{"formula": "Ba3(BO3)P", "sg": "P6_3/mmc", "xc": "DFT-r2SCAN", "phonon frequency ω of the mode with the highest Raman intensity [cm-1]": 128, "strongest Raman peak area as % of total spectral area": 72, "Raman scattering efficiency S of the strongest mode [×10⁻⁹ per cm per sr]": 230, "combined scattering efficiency of all Raman-active modes [×10⁻⁹ per cm per sr]": 320, "average high-frequency dielectric constant ε∞": 4.69}